crystal  symmetry  theory  result
Mg3ScLa4  P4/mmm  r2SCAN meta-GGA  single-crystal elastic constant C11 49.5 GPa; single-crystal elastic constant C12 26.7 GPa; single-crystal elastic constant C13 29.0 GPa; single-crystal elastic constant C33 44.5 GPa; single-crystal elastic constant C44 34.0 GPa; single-crystal elastic constant C66 37.3 GPa
Ga2InBa2Sb4  C2/m  r2SCAN+rVV10  single-crystal elastic constant C44 26.7 GPa; single-crystal elastic constant C55 26.7 GPa; single-crystal elastic constant C66 28.0 GPa; single-crystal elastic constant C15 8.3 GPa; single-crystal elastic constant C25 -1.3 GPa; single-crystal elastic constant C35 1.6 GPa
C3H3N7O3  P-1  r2SCAN+rVV10  single-crystal elastic constant C11 47.2 GPa; single-crystal elastic constant C12 5.9 GPa; single-crystal elastic constant C13 12.5 GPa; single-crystal elastic constant C22 24.1 GPa; single-crystal elastic constant C23 6.0 GPa; single-crystal elastic constant C33 38.3 GPa
Pt3Sn2Sb  Cmcm  r2SCAN meta-GGA  single-crystal elastic constant C11 186 GPa; single-crystal elastic constant C12 132 GPa; single-crystal elastic constant C13 94.3 GPa; single-crystal elastic constant C22 190 GPa; single-crystal elastic constant C23 93.9 GPa; single-crystal elastic constant C33 281 GPa